La3ZnIn2 [P4/mmm] by GGA-PBEsol -> atomic volume 28.0 Å3/atom